First-principles data

Q: What does r2SCAN meta-GGA give for an O atom (bonded to 1 In, 1 Ga and 2 Zn; 2.92 Å from the defect) at an O vacancy holding one H (charge -1; as H on metal; the missing O was bonded to 1 In, 2 Ga and 1 Zn; nearest metals Ga at 1.5 Å, Zn at 1.7 Å, In at 2.4 Å, Ga at 2.5 Å and Ga at 2.9 Å) in non-crystalline InGaZnO4 (remark: such values missed their lab check; a learned potential made the glass; it may ionize in a larger cell; metals trap two of the electrons, and in HSE06 such forms are almost never as stable as charge +1; the sign means little, as η is near 1)?
A: The ¹⁷O quadrupolar coupling constant C_Q is -2.17 MHz and the electric-field-gradient (EFG) asymmetry η is 0.95.

Task: estimate the LAK on r2SCAN geometries result for an O atom (bonded to 2 In and 1 Zn; 3.47 Å from the defect) at an O vacancy with one H 3.6 Å away (charge -1; as H on metal; the missing O was bonded to 2 In and 1 Zn; the metals nearest to the vacant site are In at 1.6 Å, In at 2.1 Å, In at 2.2 Å, Zn at 2.6 Å and Zn at 3.1 Å) in amorphous 3:1:1 indium-gallium-zinc oxide (remark: such values missed their lab check; a learned potential made the glass; it may ionize in a larger cell; metals trap two of the electrons, and in HSE06 such forms are almost never as stable as charge +1; the sign means little, as η is near 1).
Answer: ¹⁷O quadrupolar coupling constant C_Q 3.40 MHz

Task: estimate the LAK on r2SCAN geometries result for an O atom (bonded to 1 In and 2 Ga at 1.88 to 2.07 Å) in amorphous oxide of In and Ga in the atomic ratio 1:5 (non-defective cell, melt-quench realization 5) (remark: such values missed their lab check; a learned potential made the glass).
Answer: ¹⁷O quadrupolar coupling constant C_Q 4.97 MHz

Q: What does LAK on r2SCAN geometries give for an O atom (bonded to 2 Ga and 1 Zn; 3.33 Å from the defect) at an O vacancy (charge +2; the missing O was bonded to 2 Ga and 1 Zn; nearest metals Zn at 2.2 Å, Ga at 2.4 Å, Ga at 2.9 Å, Zn at 3.3 Å and Ga at 3.3 Å) in amorphous oxide of Ga and Zn in the atomic ratio 5:1 (remark: such values missed their lab check; a learned potential made the glass; includes a lasting rearrangement of the glass)?
A: The ¹⁷O quadrupolar coupling constant C_Q is 4.66 MHz.

Task: estimate the LAK on r2SCAN geometries result for an O atom (bonded to 3 Ga; 2.67 Å from the defect) at an O vacancy (charge 0; the missing O was bonded to 3 Ga; nearest metals Ga at 1.5 Å, Ga at 1.6 Å, Ga at 2.6 Å, Ga at 3.5 Å and Zn at 3.5 Å) in amorphous In-Ga-Zn oxide (In:Ga:Zn = 1:4:1) (remark: such values missed their lab check; a learned potential made the glass).
Answer: ¹⁷O quadrupolar coupling constant C_Q 6.31 MHz

Q: What does HSE06 on r2SCAN geometries give for an O atom (bonded to 1 Ga and 2 Zn; 3.33 Å from the defect) at an O vacancy holding one H (charge +1; as H on metal; the missing O was bonded to 1 Ga and 2 Zn; nearest metals Ga at 1.7 Å, Zn at 1.9 Å, Zn at 2.1 Å, Ga at 3.2 Å and Zn at 3.2 Å) in amorphous oxide of Ga and Zn in the atomic ratio 1:5 (remark: such values missed their lab check; a learned potential made the glass)?
A: The ¹⁷O quadrupolar coupling constant C_Q is 4.95 MHz.

Q: What does r2SCAN meta-GGA give for an O atom (bonded to 3 In; 1.67 Å from the defect) at interstitial H (charge +1; as a hydroxyl; nearest metals In at 2.3 Å, In at 2.6 Å, In at 2.7 Å, In at 2.7 Å and Ga at 3.0 Å) in amorphous In-Ga oxide (In:Ga = 2:1) (remark: such values missed their lab check; a learned potential made the glass)?
A: The ¹⁷O quadrupolar coupling constant C_Q is 4.46 MHz and the electric-field-gradient (EFG) asymmetry η is 0.27.

Q: What does LAK on r2SCAN geometries give for an O atom (bonded to 3 Ga; 2.86 Å from the defect) at an O vacancy (charge +2; the missing O was bonded to 3 Ga; nearest metals Ga at 1.9 Å, Ga at 2.1 Å, Ga at 2.4 Å, Ga at 3.3 Å and Ga at 3.3 Å) in amorphous 1:3:2 indium-gallium-zinc oxide (remark: such values missed their lab check; a learned potential made the glass; includes a lasting rearrangement of the glass)?
A: The ¹⁷O quadrupolar coupling constant C_Q is 4.90 MHz.

Task: estimate the LAK on r2SCAN geometries result for an O atom (bonded to 3 Ga; 3.51 Å from the defect) at an O vacancy holding one H (charge -1; as H on metal; the missing O was bonded to 3 Ga; nearest metals Ga at 1.4 Å, Ga at 1.5 Å, Ga at 2.6 Å, Ga at 2.8 Å and Ga at 3.4 Å) in amorphous Ga2O3 (remark: such values missed their lab check; a learned potential made the glass; the structure isn't a minimum in HSE06; metals trap two of the electrons).
Answer: ¹⁷O quadrupolar coupling constant C_Q 5.48 MHz

Q: What does r2SCAN meta-GGA give for an O atom (bonded to 2 Ga and 2 Zn; 3.68 Å from the defect) at interstitial H (charge -1; as a hydroxyl; nearest metals Ga at 2.4 Å, Zn at 2.5 Å, Zn at 2.5 Å, Ga at 2.8 Å and Ga at 3.0 Å) in amorphous oxide of Ga and Zn in the atomic ratio 1:1 (remark: such values missed their lab check; a learned potential made the glass; metals trap two of the electrons; the sign means little, as η is near 1)?
A: The ¹⁷O quadrupolar coupling constant C_Q is -3.55 MHz and the electric-field-gradient (EFG) asymmetry η is 0.96.

Q: What does r2SCAN meta-GGA give for an O atom (bonded to 2 In, 1 Ga and 1 Zn; 3.68 Å from the defect) at interstitial H (charge +1; as a hydroxyl; nearest metals Zn at 2.4 Å, Ga at 2.4 Å, In at 2.4 Å, In at 2.5 Å and Zn at 2.6 Å) in amorphous 5:1:3 indium-gallium-zinc oxide (remark: such values missed their lab check; a learned potential made the glass)?
A: The ¹⁷O quadrupolar coupling constant C_Q is 2.25 MHz and the electric-field-gradient (EFG) asymmetry η is 0.42.

Q: What does LAK on r2SCAN geometries give for an O atom (bonded to 2 Ga and 1 Zn; 2.42 Å from the defect) at interstitial H (charge -1; as H on metal; nearest metals Zn at 1.7 Å, Ga at 1.9 Å, Ga at 2.8 Å, In at 2.8 Å and Zn at 2.9 Å) in amorphous 1:3:6 indium-gallium-zinc oxide (remark: such values missed their lab check; a learned potential made the glass; usually not the lowest form at this charge)?
A: The ¹⁷O quadrupolar coupling constant C_Q is 3.59 MHz.